Simulation summary

HSE06 gives a substitutional tellurium impurity at the selenium site (2-fold site) in a sheet of WSnS2Se2 (25% Te) (remark: doubtful) a workfunction of 5.9 eV. r2SCAN gives ordered CdS0.2Te0.3Se0.5 in Pm, #6 a hole effective mass mh* harmonically averaged over directions of 0.264 m_0 and a ΔH_mix relative to Cd5STe4 (Cm) and Cd5SSe4 (Cm) of 8.518 meV per atom. r2SCAN gives a MgAg3In3(10-11) slab in R-3, #148 (12.7 Å film) a mean nearest-neighbour distance of 2.782 Å, a z_max − z_min of the slab's atomic positions of 11.60 Å and a minimum nearest-neighbour distance of 2.712 Å. EAM (force field) gives Co2Cu2Ag3Al in P4mm, #99 (remark: doubtful: it relaxed to a cell whose proportions differ from the given one's by over 8%) a compression modulus of 128 GPa. HSE06 gives the (010) surface of La5IrGa2 in Pbam (12.1 Å film) a workfunction of 2.6 eV. r2SCAN predicts that a substitutional calcium impurity at the indium site in B1 indium phosphide (1 in 16) has an energy of substitution of -1.9 eV. r2SCAN predicts that a La3AuZn2(110) slab in P4/mmm, #123 (10.5 Å film) has an electronic density of states near the Fermi level (within about 0.2 eV) of 0.808 states/eV per atom. LDA gives the neutral barium vacancy (16-fold site) in BaHBr2 in P2/m, #10 (32-atom cell) a calculated max. energy gap near EF of 4.416 eV and a calculated energy gap between occupied and unoccupied states of 0.000 eV. PBEsol predicts that CoNiPt2 in P-1 has a net magnetization of 0.8 μ_B/atom. r2SCAN gives a Ru3Pt2Ni(11-20) slab in P3m1, #156 (4.1 Å film) (remark: doubtful) a surface formation energy of 2.6 J m⁻². r2SCAN predicts that a LaAu2ZnAl(100) slab in I-4m2, #119 (4.2 Å film) has an electronic density of states near the Fermi level (within about 0.2 eV) of 1.183 states/eV per atom. PBEsol gives Zr3Se4 in C2/m, #12 an elastic Debye temperature θD of 272.2 K. HSE06 gives TaNb2Mo3 in Cmm2, #35 an electronic density of states near the Fermi level (within about 0.4 eV) of 0.623 states/eV per atom. mTASK gives V5Se4 in I4/m, #87 an electronic density of states near the Fermi level (within about 0.4 eV) of 0.647 states/eV per atom. HSE06 predicts that W substituting for Ni (site 1 of 2) in La4Ni3O8 in I4/mmm (1 in 6) has a net spin magnetic moment per cell of 8 μB. HSE06 predicts that a Ta2Ni3Ge(10-10) slab in P63/mmc, #194 (8.4 Å film) has an electronic density of states near the Fermi level (within about 0.2 eV) of 0.848 states/eV per atom. HSE06 predicts that ordered Zn0.25Cd0.75S0.25Se0.5Te0.25 in Amm2, #38 (remark: doubtful: it includes the strain energy of another functional's geometry) has a ΔH_mix relative to Cd4SSe2Te (Amm2) and Zn4SSe2Te (Amm2) of 41.63 meV per atom. r2SCAN predicts that Co5Pt6Cu in Cmmm has a net magnetization of 1.1 μ_B/atom. r2SCAN predicts that CsTcF6 in R-3m, #166 has a calculated band gap of 0.0 eV. r2SCAN gives ordered HgSe0.25Te0.75 in P-4m2, #115 (remark: doubtful: the k-points may have missed a band edge, or a crossing of bands) a calculated energy gap between occupied and unoccupied states of 0.022 eV. HSE12s gives MoIr2Co in Amm2 an electronic density of states near the Fermi level (within about 0.4 eV) of 0.424 states/eV per atom, a spin polarisation in the vicinity of the Fermi level of 11.39 % and a largest local spin magnetic moment μ_spin of 2.365 μB. HSE06 gives a Ga5N2P3(100) slab in Imm2, #44 (7.1 Å film) an EA of 3.6 eV. PBEsol predicts that the neutral indium vacancy (site 4 of 4) in CaLa2In9 in P4/mmm, #123 (24-atom cell) has an electronic density of states near the Fermi level (within about 0.4 eV) of 0.533 states/eV per atom. MACE-MPA-0 (machine-learned potential) gives Mg substituting for Ge in Hf2Ge in I4/mcm (1 in 8) an energy of substitution of 2.9 eV.